Computed values

GaAlO₃ (#155); DFT-r2SCAN; mean Ga Bader volume 6.9 Å3; mean Al Bader volume 3.2 Å3; mean O Bader volume 11.7 Å3